DFT results

Q: What does r2SCAN+rVV10 give for a shorted capacitor of tetragonal (P4mm) KNbO3 (001) between Ag(001) electrodes (16 cation planes thick, ending in NbO2 below and KO above, fcc Ag strained to fit the film, abrupt single-domain model, polarized toward the top interface, at the interface that the polarization points toward) (remark: not checked against measurements)?
A: The number of contacts per unit area between film K and electrode Ag atoms is 31.7 per nm², the minimum K(film)–Ag(electrode) interatomic distance d_min is 3.07 angstrom and the average K(film)–Ag(electrode) bond length is 3.77 angstrom.